First-principles data

Al2C4Mo3V3 (No. 156) by PBEsol -> bulk modulus B0 220 GPa
C6Hf2Mo3V (No. 156) by PBEsol -> bulk modulus B0 313 GPa
CoNbPb (No. 216) by PBEsol -> bulk modulus B0 161 GPa
Ag2InO4 (No. 88) by PBEsol -> bulk modulus B0 145 GPa